{"compound": "Sn16NbSc2Lu5", "space_group": "P-1", "method": "r²SCAN", "ρ [g cm⁻³]": 8.48, "energy relative to competing phases [meV per atom]": 28, "cohesion energy [eV atom⁻¹]": 4.10, "electronic density of states at the Fermi level N(E_F) [per eV per atom]": 0.37}
{"compound": "Ca2As2O5", "space_group": "Pnma", "method": "r²SCAN", "ρ [g cm⁻³]": 3.88, "energy relative to competing phases [meV per atom]": -55, "cohesion energy [eV atom⁻¹]": 5.04}
{"compound": "CsTi2ZnSb5", "space_group": "Cmmm", "method": "r2SCAN+rVV10", "ρ [g cm⁻³]": 5.84, "energy relative to competing phases [meV per atom]": 97, "cohesion energy [eV atom⁻¹]": 3.29, "electronic density of states at the Fermi level N(E_F) [per eV per atom]": 0.45}
{"compound": "RuNi2Si3", "space_group": "Pmm2", "method": "r²SCAN", "ρ [g cm⁻³]": 7.15, "cohesion energy [eV atom⁻¹]": 5.37, "electronic density of states at the Fermi level N(E_F) [per eV per atom]": 0.179}